| formula | symmetry | system | functional | result |
|---|---|---|---|---|
| MgCdB$_2$O$_5$ | No. 1 | - | r²SCAN | mass per unit volume 4.32 g/cm³; energy above the lowest-energy combination of other phases 34 meV atom⁻¹; atomisation energy per atom 5.68 eV atom⁻¹ |
| CaMgMnBi$_2$ | No. 164 | - | r²SCAN | mass per unit volume 6.11 g/cm³; energy above the lowest-energy combination of other phases 4 meV atom⁻¹; atomisation energy per atom 2.88 eV atom⁻¹ |
| TiSI | No. 59 | - | r²SCAN+rVV10 | mass per unit volume 4.53 g/cm³; energy above the lowest-energy combination of other phases 24 meV atom⁻¹; atomisation energy per atom 4.48 eV atom⁻¹; N(E$_F$) 0.39 per eV per atom |
| Ca$_3$EuO$_4$ | No. 123 | - | r²SCAN | mass per unit volume 4.83 g/cm³; energy above the lowest-energy combination of other phases 31 meV atom⁻¹; atomisation energy per atom 5.61 eV atom⁻¹; N(E$_F$) 0.10 per eV per atom |
| KAgHgTeSe | No. 36 | - | r²SCAN+rVV10 | mass per unit volume 6.14 g/cm³; energy above the lowest-energy combination of other phases 13 meV atom⁻¹; atomisation energy per atom 2.57 eV atom⁻¹ |
| BaIr$_3$Sn$_4$ | No. 123 | - | r²SCAN | mass per unit volume 10.93 g/cm³; energy above the lowest-energy combination of other phases 76 meV atom⁻¹; atomisation energy per atom 4.92 eV atom⁻¹; N(E$_F$) 0.61 per eV per atom |
| LiCaMg | Cmcm | - | r²SCAN | mass per unit volume 1.41 g/cm³; energy above the lowest-energy combination of other phases -3 meV atom⁻¹; atomisation energy per atom 1.87 eV atom⁻¹; N(E$_F$) 0.60 per eV per atom |
| Ca$_5$Ni$_2$B$_4$N$_6$ | No. 99 | spin-paired calculation | GGA-PBE | mass per unit volume 3.18 g/cm³; atomisation energy per atom 5.38 eV atom⁻¹; N(E$_F$) 0.06 per eV per atom |